First-principles data

| Formula | Space group | System | Functional | Barrier to splitting gaseous N2 in PBE [eV] | Barrier to splitting adsorbed N2 in PBE [eV] | Transition-state energy for splitting N2 in PBE [eV] | Adsorption energy of whole N2 in PBE [eV] | Energy of N2's fragments side by side in PBE [eV] |
|---|---|---|---|---|---|---|---|---|
| Y2Ru5B4 | Fmmm | (010) facet | GGA-PBE | 0.00 | 1.01 | -0.58 | -1.59 | -2.06 |